ωB97M-V/SMD//B3LYP-D4 run on transition state in the aqueous cleavage of the Hf-O bond of Hf(OH)3-OAl(OH)2(H2O) (a cluster model of doped or mixed HfO2) by water, 3 further explicit waters, in pure water, hydrolysis; at this point: Hf-O breaks finished: Hf(central)–O(leaving) Wiberg index = 0.11
DD-r2SCAN run on low quartz (SiO₂), Zr(Si)-S(O) complex, μ_tot(q = -1) = 1 μB, μ_tot(q = -2) = 0 μB (remark: it has rearranged away from the named sites; a lower electronic state was found; one vibration describes it poorly; such barriers missed their lab check, and real ones can be far lower) finished: electron capture barrier Eb (classical, CCD, initial charge state q = -1) = 0.54 eV, electron capture barrier from Marcus theory (initial charge state -1) = 0.13 eV
r2SCAN+rVV10//rev-vdW-DF2 run on dissociation of adsorbed MoO₂Cl₂ into adsorbed MoO₂Cl and Cl on the Mo-covered, Si-terminated Mo₃Si(110) surface (17.7 Mo nm⁻²), lateral cell area: 1.35 nm² (remark: the same calculation in rev-vdW-DF2 missed its lab check on clean surfaces' barriers) finished: TS energy vs. gas-phase reactant = -8.05 eV
PBEsol + Landauer transport run on (437̄4) twinning boundary in the WC-type phase of TaN (remark: the same calculation in r2SCAN missed its lab check on pure metals' clean boundaries; a lower structure may exist; sensitive to the cell, as the crystal has few channels; its magnetic state is unsure) finished: area-specific resistance = 24.7 fΩ m², electron reflection coefficient R (mean) = 51.4 %, ballistic Landauer conductance per unit area = 0.02076 ×10¹⁵ S/m²
HSE06 on r2SCAN+rVV10 geometries run on wurtzite-type GaN with indium substituted on 8.33% of the cation sites, (0001) film, equibiaxial strain 0%, one SQS realization (Ga₄₄In₄N₄₈), lowest unconstrained path found for polarization switching in 48 f.u. finished: calculated energy band gap (at the transition state) = 2.80 eV
PBEsol on r2SCAN geometries run on ScAl (Pm3̄m, No. 221), Co diffusion via vacancies, Sc-site substitutional–vacancy pair, vacancy also on the Sc site (remark: not checked against measurements; the whole cell distorts, so it may depend on the cell's size; may not be converged with the cell's size) finished: impurity–vacancy binding energy (positive if attractive) = 0.12 eV
r2SCAN on HSE06 geometries run on GaN, F(N)-As(N) complex, charge +1, spin 1/2, about C1 symmetry, nucleus: Ga with 3 N at 1.92 to 1.94 Å, 2.9 Å from the atom with the most spin (remark: this charge is never the stable one) finished: ⁶⁹Ga quadrupole coupling constant = 61.3 MHz, integrated spin magnetization in the atom's Voronoi volume = 0.148 electrons
hybrid DFT (HSE06) run on α-Al2O3 (R-3c), Mg on Al's site next to interstitial Cu, charge -1, spin 1/2, about C3 symmetry, nucleus: O with 4 Al at 1.92 to 2.05 Å and 1 Cu at 2.18 Å, 3.9 Å from the atom with the most spin, mean of 3 alike (remark: this charge is never the stable one) finished: ¹⁷O hyperfine coupling (Axx + Ayy + Azz)/3 = -6.79 MHz, ¹⁷O anisotropic hfi parameter (A∥ − a)/2 = -0.82 MHz, e²qQ/h for ¹⁷O = 1.80 MHz, nuclear quadrupole coupling asymmetry η = 0.45, integrated spin magnetization in the atom's Voronoi volume = 0.004 electrons, s-orbital spin population in the atom's PAW sphere = 0.001 electrons
hybrid DFT (HSE06) run on zinc-blende GaP (F-43m), Te on P's site next to a vacancy of P, charge +1, spin 1/2, about C1 symmetry, nucleus: P with 4 Ga at 2.33 to 2.37 Å, 2.37 Å from the atom with the most spin (remark: this charge is never the stable one) finished: integrated spin magnetization in the atom's Voronoi volume = 0.062 electrons, s-orbital spin population in the atom's PAW sphere = 0.005 electrons, p contribution to the site's PAW-sphere spin magnetisation = 0.026 electrons, Nd↑ − Nd↓ in the atom's PAW sphere = 0.003 electrons
harmonic transition-state theory on RPBE//rev-vdW-DF2 run on reaction Ti(N(CH3)2)2Cl2* → Ti(N(CH3)2)2Cl* + Cl* on Si-terminated C54-TiSi2(111) precovered with 5.1 I per nm², lateral cell area: 1.36 nm² (remark: the barrier may be too high, as the path starts above the reactants' lowest state; the layer rearranges into a higher form than its reference, and a lower one may exist; may be too fast, as any rise to the separated fragments isn't counted; the reactant is unbound in this method, so this means little) finished: log10 kf(200 °C) in s⁻¹ = 4.0, log10 kf(300 °C) in s⁻¹ = 5.4, log10 kf(400 °C) in s⁻¹ = 6.4
PBEsol on rescaled r2SCAN geometries run on Cu (Fm3̄m, No. 225), pair of substitutional Co and Cl atoms on the Cu sublattice, separated by 4.39 Å, their lattice sites by 4.37 Å, 2 host atoms adjacent to both, 108-site supercell (remark: the same calculation in r2SCAN missed its lab check on indium's pairs in Cu and Ag) finished: binding energy Eb (positive values indicate an attractive interaction) = 0.048 eV
rev-vdW-DF2 run on solid La(C2H12B2N)3(thf) (C2H12B2N has SMILES [BH3-][N+]([BH3-])(C)C), molecular crystal, space group Pca21, 8 formula units per primitive cell, hypothetical packing copied from the Nd analogue, an ordered model of a disordered crystal finished: mean La-O bond length = 2.547 Å, mean La-B bond length = 2.920 Å, shortest H···H contact between neighboring molecules = 1.95 Å, smallest intermolecular C–H separation = 2.70 Å, smallest intermolecular B–H separation = 2.91 Å
PBE0-D3(BJ)//ωB97X-D3(BJ) run on reaction of SiHI₂CH₃ with HI to form SiHI₃ and CH₄ in the gas phase (remark: the same calculation in ωB97M-V missed its lab check on activation energies) finished: enthalpy of activation at 298 K (singlet pathway, from separated reactants) = 165.8 kJ/mol
DFT (r2SCAN) run on amorphous In-Ga oxide (In:Ga = 2:1), O atom (bonded to 2 In and 2 Ga; 3.41 Å from the defect) at an O vacancy holding one H (charge +1; as H on metal; the missing O was bonded to 2 In and 2 Ga; nearest metals In at 1.9 Å, Ga at 2.0 Å, In at 2.1 Å, Ga at 2.9 Å and Ga at 3.6 Å) (remark: such values missed their lab check; a learned potential made the glass; includes a lasting rearrangement of the glass) finished: ¹⁷O NMR quadrupolar coupling parameter C_Q = -3.11 MHz, asymmetry parameter of the nuclear quadrupole interaction = 0.45
DD-r2SCAN run on beta-Ga₂O₃, Li(Ga)-Be(Ga) complex, most favourable atomic arrangement for each defect charge (remark: its two charges lie on unlike sites or axes; not checked against measurements) finished: E(0/-1) - E_VBM = 1.98 eV, linear pressure coefficient of ε(0/-1) − E_VBM = 7 meV/GPa, pressure dependence of the (0/-1) level depth below EC, d(EC − ET)/dP = 38 meV/GPa
r2SCAN on r2SCAN+rVV10 geometries run on clean Ir(111) surface, C atom (in C5H7CuO2; bonded to H and 2 C) of the adsorbed product of the step Cu(acac)2 → Cu(acac)* + acac*, adsorbed at an areal density of 0.98/nm² (remark: the product may have lower forms; the hole is probably overscreened in this small cell; a charge-transfer final state, so the main line may lie higher) finished: Bader charge on core-ionised C, counting the hole's positive charge = -1.27 e, number of electrons gained by the adsorbate on core-hole formation from Bader analysis, which overestimates the charge transfer = 0.71
hybrid DFT (HSE06) run on 4H-SiC, P(C)-Mg(Si) complex, on the quasi-cubic site of C and the quasi-cubic site of Si, net spin 3 μB at charge +2 and 2 μB at charge +1 (remark: the spin is unsure; such barriers missed their lab check, and real ones can be far lower) finished: ΔEb for hole capture, q = +1 (classical, from potential energy curves along the configuration coordinate) = 0.06 eV, Marcus barrier for hole capture in charge state +1 = 0.06 eV
HSE06 (relaxed in HSE06) run on F on O's site in amorphous InGaZnO4 of low density (5.24 g/cm³), at an O site originally bonded to Ga at 1.81 Å, Ga at 1.86 Å, Zn at 2.00 Å (remark: a learned potential made the glass; not checked against measurements; one site in one model) finished: Fermi level, counted upwards from the conduction band minimum, at which the ion takes two electrons and parts into a neutral O vacancy and a distant ion (charge +1) = 0.37 eV
r2SCAN+rVV10 run on bilayer of α-In2Se3-type In2Te3 (fourfold side down) sliding from AbBcA BaAcB to AbBcA CbBaC stacking, registry given bottom first, anions in caps (remark: not checked against measurements) finished: absolute electrostatic potential step across an isolated α-In₂Se₃-type In₂Te₃ layer on this lattice = 1.005 V
DFT (r2SCAN) run on C (Fd3̄m, No. 227), Hᵢ-S(C) complex, charge +1, C3v symmetry, local vibrational mode: the highest of 2, mainly a stretch of S-H finished: ω_harm = 3166 1/cm, harmonic vibrational frequency of the deuterated defect (H → D) = 2267 1/cm, ω_harm (³²S → ³⁴S, one atom 1.27 Å from the defect H) = 3164 1/cm
optB86b-vdW on r2SCAN geometries run on CoSi₂ (Fm3̄m, No. 225), Ir(Si) (remark: not checked against measurements) finished: solution energy of Ir relative to bulk Ir and bulk Si = 0.81 eV
PBEsol on HSE06 geometries run on monoclinic ZrO2 (P21/c), Os on Zr's site, charge -1, spin 1/2, about C1 symmetry, nucleus: Os with 6 O at 2.01 to 2.21 Å, part of the defect and with the most spin (remark: transition-metal guests' couplings missed their lab check; the orbital term is left out, and may be large; the isotropic part lacks core polarization) finished: ¹⁸⁹Os hyperfine anisotropy (A∥ − A_iso)/2 = -73.8 MHz
harmonic transition-state theory on optB88-vdW//rev-vdW-DF2 run on the reaction CCCHCHO* → CCCHCO* + H* on Rh(100) (remark: the same calculation in rev-vdW-DF2 missed its lab check on barriers) finished: log10 kf(200 °C) in s⁻¹ = 7.1, log10 kf(300 °C) in s⁻¹ = 8.2, log10 kf(400 °C) in s⁻¹ = 9.0, log10 of the reverse rate coefficient in s⁻¹ per surface site at 300 °C, for unit coverages of the reacting species = 6.5
RPBE//r2SCAN+rVV10 run on (2×2) GaAs(100) capped by As dimers, one H per dimer, etch step *Ga + *AsH + HCl(g) + H2O(g) → *Ga-Cl + *AsH-H + H2O(g) (HCl splitting its H-Cl bond over Ga and AsH, with H2O as the proton's relay), A = 1.28 nm² per surface cell (remark: not checked against measurements) finished: coadsorption energy of the two molecules before reaction (negative = bound) = -0.06 eV, ΔE (separated reactants → separated products) = -0.37 eV, reaction energy from the separated reactants to the adsorbed products, before desorption = -0.36 eV, desorption energy of the gaseous reaction product = -0.02 eV